Computed values

## Ru(Me-amd)2(CO) adsorbed on Al-terminated RuAl(100), Me-amd: N,N'-dimethylacetamidinate
rev-vdW-DF2 results
C-O bond length within the adsorbate: 1.18 Å

## Cu(111) with adsorbed CH2C(N)CH2O
rev-vdW-DF2 results
C-O bond length within the adsorbate: 1.43 Å

## Al(acac)I2 adsorbed on Al/Rh-terminated RhAl(110), acac: acetylacetonate
rev-vdW-DF2 results
remark: an adsorbate has partly split; some starts fell apart, so it may be short-lived
C-O bond length within the adsorbate: 1.29 Å
longest Al-I bond length within the adsorbate: 3.24 Å

## Ti(CH3CH(CH3)O)2(NH2) adsorbed on N/Ti-terminated TiN(100)
rev-vdW-DF2 results
C-O bond length within the adsorbate: 1.43 Å
Ti-N bond length within the adsorbate: 2.05 Å

## SiH2OCH(CH2N(CH3)2)(CH3) adsorbate on Ni–Si-terminated NiSi(111)
rev-vdW-DF2 results
C-O bond length within the adsorbate: 1.46 Å
O-Si bond length within the adsorbate: 1.80 Å
longest Si-H bond length within the adsorbate: 1.51 Å

## Al(CH3CH(CH3)O)(C2H5) adsorbed on Al-terminated Al3Ti(110)
rev-vdW-DF2 results
C-O bond length within the adsorbate: 1.46 Å

## Al(N(CH3)2)(dmap) adsorbed on Al/Ni-terminated NiAl(110), dmap: 1-dimethylamino-2-propoxide
rev-vdW-DF2 results
C-O bond length within the adsorbate: 1.44 Å
longest Al-N bond length within the adsorbate: 2.10 Å
longest C-N bond length within the adsorbate: 1.50 Å

## Ir(111) with adsorbed CH3C(O)NCH
rev-vdW-DF2 results
C-O bond length within the adsorbate: 1.26 Å

## Co(0001) with adsorbed CH3N(C)CHCH(O)N(CH)CH3
rev-vdW-DF2 results
C-O bond length within the adsorbate: 1.42 Å
C-H bond length within the adsorbate: 1.16 Å

## Al(CH3O)I2 on the Al-terminated (110) surface of Al3Ta
rev-vdW-DF2 results
C-O bond length within the adsorbate: 1.44 Å
longest Al-I bond length within the adsorbate: 2.69 Å